{"formula": "La2CuNSe2", "sg": "Ibam", "xc": "PBE", "volume [Å³/atom]": 24.6}